DFT results

- B$_{2}$Ga$_{2}$O$_{7}$Rb$_{2}$ in P2$_{1}$/c: r2SCAN meta-GGA calculated E$_{g}$ 4.44 eV